According to DFT-r2SCAN, Mo2SSe2Te (space group Pm) (-2% uniaxial strain along [010]) has a calculated band gap of 0.77 eV. At the DFT-HSE06 level, a two-dimensional (2D) nanosheet of BiAs5Se2Te7 (lattice parameters set to BiSb5Se2Te7 values) shows a calculated smallest direct gap of 0.823 eV. At the PET-OMat-S+D3(BJ) (machine-learned potential) level, trigonal In2S3 (space group P-3m1) ((0001) in-plane biaxial strain of -1%) shows an energy relative to the unstrained cell of 1.944 meV/atom and a mean in-plane stress, positive in tension of -1.423 GPa. According to DFT-PBEsol, TaNbAs2P2 (space group Cm) (+3% uniaxial strain along [001], other dimensions held) has an energy relative to the unstrained cell of 12.35 meV/atom and a uniaxial stress, positive in tension of 7.845 GPa. At the DFT-PBE level, orthorhombic Sn2NF4I (space group Pmmm) shows a density of states within about 0.2 eV of the Fermi level of 0.806 states/eV per atom. According to optB86b-vdW, fluorite-type PtGa2 has a density of states within about 0.2 eV of the Fermi level of 0.412 states/eV per atom, a mean Fermi velocity of 9.956 10⁵ m/s, a shear modulus (Hill average) of 20.28 GPa, a Young's modulus (Hill average) of 57.53 GPa, an elastic constant C11 of 137.5 GPa and an elastic constant C12 of 108.5 GPa. At the TPSS level, Cs2ClBr (space group R-3m) shows a mean electron effective mass of 0.42 m_e. According to DFT-PBE, tetragonal Pb2CuZnO4 (space group P4/mmm) has a formation energy of -0.84 eV/atom. According to DFT-r2SCAN, tetragonal BaSrHf2O6 (space group P4/mmm) has a shear modulus (Hill average) of 110.0 GPa, a Young's modulus (Hill average) of 273.6 GPa, a Poisson's ratio (Hill average) of 0.244, a longitudinal speed of sound in a polycrystal of 6.384 km/s and a transverse speed of sound in a polycrystal of 3.716 km/s. At the DFT-HSE06 level, rhombohedral PbCdS2 (space group R-3m) shows a calculated smallest direct gap of 1.721 eV. At the revPBE level, orthorhombic Bi2FeAlO6 (space group Pmm2) (remark: not the ground state) shows a net magnetic moment of 0.50 μB/atom. According to revPBE, cubic KBiTi2O6 (space group Fm-3m) has a mean electron effective mass of 0.29 m_e. At the MACE-MPA-0 (machine-learned potential) level, monoclinic Sc2TiSiO7 (space group Cm) (+1% uniaxial deformation along [100]) shows an energy relative to the unstrained cell of 0.775 meV/atom and a uniaxial stress, positive in tension of 1.941 GPa. According to DFT-PBE, monoclinic GeSiN2O (space group Cm) (-1.5% uniaxial deformation along [010]) has an energy relative to the unstrained cell of 2.051 meV/atom and a uniaxial stress, positive in tension of -3.024 GPa. At the SevenNet-l3i5+D3(BJ) (machine-learned potential) level, rhombohedral SrZn3O4 (space group R-3m) shows a bulk modulus of 141 GPa. According to SevenNet-0 (machine-learned potential), cubic MgAu2 (space group Fd-3m) has a lowest optical phonon at the zone centre (negative if imaginary) of -32.20 cm⁻¹.